- monoclinic hafnium oxide (P21/c, no. 14), v_O–F_O pair, charge -1, on the O site with 4 Hf at 2.14 to 2.25 Å and the O site with 3 Hf at 2.04 to 2.14 Å, atom: O with 3 Hf at 2.04 to 2.13 Å, 3.5 Å from the defect: r2SCAN Bader charge of O (ground state) -1.30 e, change in the Bader charge of O (from the perfect crystal) -0.01 e
- aqueous ligand substitution [TeOF3(OH)2]⁻ + HF → [TeOF4(OH)]⁻ + H2O: PBE0-D3(BJ)/SMD//B3LYP-D4 with no outer waters (remark: not checked against measurements, and ωB97M-V/SMD's mean absolute error on binding constants is 8.1 log units) log10 of the equilibrium constant at 25 °C 3.0
- Ir(111), with a quarter layer of O in fcc hollows (2×2), reaction Ru(EtCp)2 → C14H17Ru* + H* (dissociative adsorption), 1.02 nm² cell: r2SCAN+rVV10 (remark: not checked against measurements) adsorption energy before reaction (negative if bound) -1.70 eV, reaction energy (from the separated reactants to the product) -0.97 eV, reaction energy (from the separated reactants to the product, at the best site found) -1.11 eV
- otherwise uncovered Si0.75Ge0.25(001)-2×1, commensurate with the silicon lattice at −1.0% strain, reaction H* + H* → H2(g) (recombinative desorption) at neighbouring atoms of two dimers in one row (Ge-H and Ge-H), 2.36 nm² cell: HSE06-D3(BJ)//r2SCAN+rVV10 (remark: not checked against measurements; one random arrangement of the alloy) reaction energy (to the separated products) 0.96 eV, reaction energy (to the adsorbed products, before desorption) 0.85 eV, desorption energy of the gaseous product 0.11 eV
- Co (Fm-3m), free-standing 1.2 nm thick (111) film, 6 atomic layers, 300 K, current along [10-1], by projection on atomic spheres: PBEsol share of the ballistic conductance (layer 1 from the top) 17.0 %, share of the ballistic conductance (layer 2 from the top) 14.9 %, share of the ballistic conductance (layer 3 from the top) 18.1 %
- gas-phase dissociative electron attachment e⁻ + Mo(MeCp) → Mo + MeCp⁻: CCSD(T)//ωB97X-D3(BJ) (remark: not checked against measurements) thermochemical threshold energy at 0 K 0.62 eV
- one K atom on free-standing monolayer 1H-WSe2 with two neighbouring Se vacancies in the upper face: rev-vdW-DF2 on r2SCAN+rVV10 geometries (remark: not checked against measurements) barrier to pass through the sheet from where it lands (from above) 7.83 eV, barrier to pass through the sheet from where it lands (from below) 7.35 eV
- 2-atom Cu cluster on TiN(111), with a full layer of O in the places of the next N, and H on one O in three, lowest form found, unreacted with the surface: PBEsol (remark: the same calculation in r2SCAN+rVV10 missed its lab check; an idealized termination) energy per atom relative to the bulk metal 2.14 eV, binding energy per atom against free atoms (positive if bound) 1.93 eV
- gaseous AlF2(OCH3): RPBE//r2SCAN+rVV10 (remark: only r2SCAN+rVV10 has a lab check's verdict) dimerisation energy (per dimer, negative if bound) -2.47 eV
- ZnInGaO4 (R3m), Cd on Ga's site: DD-RSH-CAM (remark: a lower state may be missing; the carriers may be the host's own; a charge may not be stable; the host's gap may be too wide; this method missed its lab check) transition level above valence band (+1/0) 0.58 eV, transition level below conduction band (+1/0) 3.88 eV
- aqueous [In(C2H3N3)(OH)(H2O)4]²⁺, octahedral, singlet, ligand bound by 1 ring N, protonated at ring N; ligand, in any protonation state: 1,2,4-triazole: ωB97M-V/SMD//B3LYP-D4 with no outer waters HOMO energy -10.858 eV, LUMO energy (may be a diffuse state) 0.059 eV, continuum solvation energy -884.8 kJ/mol, dipole moment (about the center of mass) 7.40 D
- the reaction RuO(C2H5)F3* → RuO(C2H4)F3* + H* on Ru(0001): rev-vdW-DF2 (remark: this method missed its lab check) activation barrier from the adsorbed reactant 0.76 eV
- an O vacancy near the interface of Si4O5N2 on Si(001), 2.8 Å into the amorphous Si4O5N2 from interface 1, at a site bonded to 2 Si, Fermi level at the VBM of Si, against O2 molecules: r2SCAN (remark: one site in one model; not checked against measurements) formation energy (charge +2) 7.65 eV, formation energy (charge +1) 6.97 eV
- bare W(110), reaction Mo(PhEt)2 → C16H19Mo* + H* (by C-H scission; Mo(PhEt)2 = bis(ethylbenzene)molybdenum), 1.13 nm² cell, gas at 10 Pa: transition-state theory on r2SCAN+rVV10 (remark: this method missed its lab check on sticking probabilities; a lower, reacted state exists; crowded by its periodic images; the adsorbed molecule has a nearly broken bond) Arrhenius activation energy of the reaction from the adsorbed state (250 °C) 0.59 eV, log10 of the prefactor of the reaction from the adsorbed state in s⁻¹ (250 °C) 11.2, log10 of the rate constant of the reaction from the adsorbed state in s⁻¹ (250 °C) 5.5
- non-polar orthorhombic (Pbcn) HfO2 with Zr on 50% of the cation sites, with the dopants filling adjacent cation planes in turn, normal to the polar phase's c axis, stress-free, Hf16Zr16O64 cell: PBEsol shortest edge of the pseudocubic cell 4.944 Å, middle edge of the pseudocubic cell 5.200 Å, longest edge of the pseudocubic cell 5.697 Å
- otherwise hydrogen-covered 4H-SiC(0001), reaction SiH3Cl(g) → SiH3* + Cl* (dissociative adsorption) at two neighbouring top atoms (bare Si and bare Si), 0.98 nm² cell: transition-state theory on rev-vdW-DF2//r2SCAN+rVV10 (remark: r2SCAN+rVV10 missed its lab check on barriers; a spin crossing wasn't calculated; its electronic state is in doubt) log10 of the rate of crossing the barrier in s⁻¹ (from the gas at 1 Torr, per free site, 1100 °C) 3.9, log10 of the rate of crossing the barrier in s⁻¹ (from the gas at 1 Torr, per free site, 1350 °C) 3.8, log10 of the rate of crossing the barrier in s⁻¹ (from the gas at 1 Torr, per free site, 1600 °C) 3.9
- amorphous SiO2 with 4.1 OH per nm², carrying the product of O-H* + MoO2Br2 → O-MoO2Br* + HBr, H2 adsorbed, 1.45 nm² cell: ωB97M-V//r2SCAN+rVV10 (remark: not checked against measurements; one patch of a glass that a learned potential made; the slab has a lower form) molecular adsorption energy (negative if bound) -0.14 eV
- gaseous Mo(OEt), name: ethoxomolybdenum: ωB97M-V without VV10//ωB97X-D3(BJ) (remark: not checked against measurements) mean static electronic polarizability 14.1 Å³
- gas-phase dissociative ionization e⁻ + ZrCl3(OMe) → ZrCl3 + OCH3⁺ (rearranged) + 2 e⁻: PBE0-D3(BJ)//ωB97X-D3(BJ) (remark: not checked against measurements) thermochemical threshold energy at 0 K 12.19 eV
- gas-phase dissociation CuF(dmap) → Cu(dmap) + F, dmap: 1-dimethylamino-2-propoxo: PBE0-D3(BJ)//ωB97X-D3(BJ) (remark: not checked against measurements) bond dissociation energy at 0 K 4.56 eV
- amorphous In-Ga-Zn oxide (In:Ga:Zn = 4:2:3), H atom (of a hydroxyl; nearest O at 0.997 and 1.74 Å; its O has In at 2.26 Å (which has 5 O), In at 2.27 Å (6 O), In at 2.31 Å (4 O)) at an O vacancy holding two H (charge +2; as one H on metal and a hydroxyl; the missing O was bonded to 3 In; nearest metals In at 2.0 Å, In at 2.2 Å, In at 2.2 Å, Ga at 3.0 Å and Zn at 3.1 Å): LAK on r2SCAN geometries (remark: such values missed their lab check, which had only other elements; a learned potential made the glass) quadrupole coupling C_Q of ²H 0.199 MHz, field-gradient asymmetry η 0.08
- normal Zn-O bond near the interface of a-HfO2 on a-In3GaZn2O8, 0.9 Å into the amorphous HfO2 from interface 1, total charge 0, reaction: among the atoms of Zn-O + HF, a step that breaks O-H and Hf-O and forms Zn-O, O-Hf and O-H: RPBE (remark: one path at one site in one model; a more direct path may be much lower; more than one step, with one saddle converged; not checked against measurements) energy of the transition state relative to the neutral site alone and HF in the gas 0.98 eV
- layered hexagonal (held flat) Al0.67Sc0.33N with Mg on 8.33% of the cation sites and Ti on 8.33% of the cation sites, stress-free, one quasi-random Al24Sc16Ti4Mg4N48 cell: r2SCAN+rVV10 volume per cation site 22.41 Å³, c/a ratio 1.243
- amorphous Si3N4 with 4.3 NH2 and 4.3 NH per nm², reaction N-H* + Mo(C6H6)2 → N-Mo(C6H6)(C6H6·H)*, 1.16 nm² cell: optB88-vdW//r2SCAN+rVV10 (remark: not checked against measurements; a structure isn't fully relaxed; its edge-sharing tetrahedra may be unusually reactive; one patch of a glass that a learned potential made; the slab has a lower form) reaction energy (from the separated reactants to the adsorbed products) 0.03 eV